DFT results

tetragonal LiAg2SbTe4 (I-42m); PBEsol; G_Hill 8.42 GPa; aggregate Young's modulus Y (VRH) 23.24 GPa; C11 37.68 GPa; C12 27.78 GPa; C13 29.71 GPa; C33 42.58 GPa
rhombohedral IrV2C (R3m); PET-OMat-S (machine-learned potential); G_Hill 136.0 GPa; aggregate Young's modulus Y (VRH) 347.5 GPa; C11 453.6 GPa; C12 136.3 GPa; C13 168.7 GPa; C33 495.6 GPa
trigonal In2Pd2Co (P3m1); PET-OMat-S (machine-learned potential); G_Hill 23.96 GPa; aggregate Young's modulus Y (VRH) 66.57 GPa; C11 137.8 GPa; C12 101.1 GPa; C13 65.60 GPa; C33 161.0 GPa
NbRhCo2Ni2 (Imm2); PET-OMat-S (machine-learned potential); G_Hill 97.81 GPa; aggregate Young's modulus Y (VRH) 253.3 GPa; highest zone-center phonon frequency of the computed cell 390.3 cm⁻¹; mixing energy relative to NbRhNi4 and NbRhCo4 in the F-43m structure 18.39 meV/atom; Voigt-Reuss-Hill Poisson ratio ν_VRH 0.295; longitudinal acoustic velocity (polycrystalline average) 5.905 km s⁻¹
cubic MoW2Ta (F-43m); PET-OMAD-S (machine-learned potential); G_Hill 97.64 GPa; aggregate Young's modulus Y (VRH) 260.4 GPa; C11 405.0 GPa; C12 188.1 GPa; C44 91.02 GPa; Voigt-Reuss-Hill Poisson ratio ν_VRH 0.333
orthorhombic PbCd3Se4 (Pmmm); PET-OMat-S (machine-learned potential); G_Hill 25.67 GPa; aggregate Young's modulus Y (VRH) 66.56 GPa; Voigt-Reuss-Hill Poisson ratio ν_VRH 0.296; longitudinal acoustic velocity (polycrystalline average) 3.547 km s⁻¹; speed of sound (shear waves, polycrystal) 1.909 km s⁻¹; Debye temperature from elastic constants 216.0 K
triclinic AlGaMgSeS2Te (P1); PBEsol; G_Hill 19.03 GPa; aggregate Young's modulus Y (VRH) 48.74 GPa; highest zone-center phonon frequency of the computed cell 428.0 cm⁻¹; mixing energy relative to MgGaAlSe3Te and MgGaAlS3Te in the P1 structure 1.532 meV/atom; Voigt-Reuss-Hill Poisson ratio ν_VRH 0.281; longitudinal acoustic velocity (polycrystalline average) 4.090 km s⁻¹
FeWF6 (Fm-3m); PBEsol; G_Hill 24.51 GPa; aggregate Young's modulus Y (VRH) 67.41 GPa; C11 168.1 GPa; C12 50.71 GPa; C44 12.39 GPa; largest atomic spin magnetic moment 3.507 μ_B
tetragonal Al4PdSi (I41/amd); SevenNet-0 (machine-learned potential); G_Hill 19.80 GPa; aggregate Young's modulus Y (VRH) 55.70 GPa; C11 115.5 GPa; C12 91.67 GPa; C13 89.38 GPa; C33 124.0 GPa
cubic CuMoZr2 (Fm-3m); PET-OMAD-S (machine-learned potential); G_Hill 49.29 GPa; aggregate Young's modulus Y (VRH) 132.5 GPa; C11 189.9 GPa; C12 117.1 GPa; C44 60.39 GPa; Voigt-Reuss-Hill Poisson ratio ν_VRH 0.344
monoclinic ZnNaRbO2 (C2/c); SevenNet-0 (machine-learned potential); G_Hill 18.32 GPa; aggregate Young's modulus Y (VRH) 49.07 GPa; Voigt-Reuss-Hill Poisson ratio ν_VRH 0.340; longitudinal acoustic velocity (polycrystalline average) 4.263 km s⁻¹; speed of sound (shear waves, polycrystal) 2.102 km s⁻¹; Debye temperature from elastic constants 276.0 K
Ag2CoSiO4 (I-42m); SevenNet-0 (machine-learned potential); G_Hill 20.20 GPa; aggregate Young's modulus Y (VRH) 56.97 GPa; C11 117.8 GPa; C12 93.95 GPa; C13 92.35 GPa; C33 169.4 GPa